Simulation summary

- reaction Ru(EtCp)(dmpd)* → Ru(CH3C(CH2)CC(CH2)CH3)(EtCp)* + H* on Ru(10-11), dmpd: 2,4-dimethylpentadienyl: harmonic transition-state theory on optB88-vdW//rev-vdW-DF2 (remark: the same calculation in rev-vdW-DF2 missed its lab check on barriers) log10 of the forward rate constant in s⁻¹ (200 °C) 5.6, log10 of the forward rate constant in s⁻¹ (300 °C) 7.1, log10 of the forward rate constant in s⁻¹ (400 °C) 8.2, log10 of the backward rate constant in s⁻¹ (300 °C, per site at unit coverages) -19.6, log10 of the reaction probability per collision from the gas (300 °C) 0.0
- reaction MoCp2Cl2* + O* → Mo(cyclo[CCHCHCHCH])CpCl2* + OH* on Mo(110): harmonic transition-state theory on rev-vdW-DF2 (remark: this method missed its lab check on barriers; the path may rise further; the barrier may be far too high, as the path may not begin at the reactant's lowest pose; only an estimate, as no saddle converged; further bonds break past the saddle) log10 of the forward rate constant in s⁻¹ (200 °C, per site at unit coverages) 3.3, log10 of the forward rate constant in s⁻¹ (300 °C, per site at unit coverages) 4.9, log10 of the forward rate constant in s⁻¹ (400 °C, per site at unit coverages) 6.0, log10 of the backward rate constant in s⁻¹ (300 °C, per site at unit coverages) -18.3